crystal & space group & method & remark & highest zone-center phonon [cm⁻¹] \\
\hline
RhPtGe & F-43m & PET-OMat-S (machine-learned potential) & without LO-TO splitting & 235 \\